Calculations on an O atom (bonded to 4 In at 2.09 to 2.28 Å) (the lower in coupling of 2 such) in amorphous In-Zn oxide (In:Zn = 5:1) (defect-free, quenched sample 5) with r2SCAN with semicore states (remark: such values missed their lab check; a learned potential made the glass) yield a nuclear quadrupole coupling constant C_Q of ¹⁷O of 1.43 MHz.

Calculations on an O atom (bonded to 2 Ga and 1 Zn; 2.20 Å from the defect) at an O vacancy (charge +2; the missing O was bonded to 2 Ga and 1 Zn; nearest metals Ga at 1.9 Å, Ga at 2.1 Å, Zn at 2.5 Å, Ga at 3.4 Å and Ga at 3.5 Å) in gallium zinc oxide (amorphous, 2 Ga per 1 Zn) with r2SCAN meta-GGA (remark: such values missed their lab check; a learned potential made the glass) yield a nuclear quadrupole coupling constant C_Q of ¹⁷O of 5.64 MHz and an electric-field-gradient (EFG) asymmetry η of 0.65.